formula & symmetry & system & theory & remark & electron affinity χ [eV] \\
\hline
tetragonal Ag2HgGeTe4 (100) & I-42m & film thickness 15.8 Å & PBEsol & - & 4.84 \\
tetragonal FrLiMgTe2 (100) & I-4m2 & film thickness 6.9 Å & r²SCAN & doubtful: the cells may differ in a second way, such as a distortion that only some of them made, so their differences needn't come from the stated change & 2.72 \\
monoclinic SnGeS3 & P21/c & 2D slab, 2-layer & rev-vdW-DF2 & - & 4.20 \\
HfZr2S6 & - & 2D slab & LDA & - & 5.55 \\